Simulation summary

compound, case, functional, remark, result
amorphous SiO₂ surface carrying 4.1 × 10¹⁴ OH/cm², "band of the O-H stretch of weakly hydrogen-bonded OH bonded to Si (one mode per cell) at the reacting site before the step O-H* + O-Hf(NEtMe)3* → (O)2Hf(NEtMe)2* + HNEtMe (earlier: Hf(NEtMe)4 binds at O-H and loses NEtMe as HNEtMe), computational cell 1.5 nm² in area", rev-vdW-DF2, "such values missed their lab check in r2SCAN+rVV10; one small patch, and a learned potential made the glass", harmonic wavenumber 3595 cm-1
bare β-Si3N4(0001), "band of the symmetric C-H stretch of CH3 bonded to N (3 modes per cell) at the reacting site after the step Hf(NEtMe)4 → Hf(NEtMe)3* + NEtMe*, 1.5 nm² cell", rev-vdW-DF2, such values missed their lab check in r2SCAN+rVV10; the product may have lower forms, harmonic wavenumber (intensity-weighted mean) 2879 cm-1